DFT results

Th3Pt3Sb4 in I-43d was studied in r2SCAN+rVV10, where its shear modulus μ equals 63 GPa and its modulus of elasticity equals 162 GPa.